{"formula": "ferroelectric orthorhombic HfO₂", "case": "fluorine–fluorine complex (F_O–F_O), charge -1, spin 1/2, on the O site with 3 Hf at a mean 2.10 Å and the O site with 4 Hf at a mean 2.18 Å, about C1 symmetry, nucleus: Hf with 6 O at 2.07 to 2.42 Å, with the most spin", "xc": "HSE", "remark": "hardly checked against measurements for such a metal; this charge is never the stable one; the electron may be partly the host's own; the orbital term is left out, and may be large; the isotropic part lacks core polarization", "¹⁷⁷Hf principal hyperfine coupling constant (smallest in magnitude) [MHz]": 4.51, "¹⁷⁷Hf HFC principal value A_ii (second largest in magnitude) [MHz]": -6.01, "hafnium-177 hyperfine interaction tensor eigenvalue farthest from zero [MHz]": -10.5}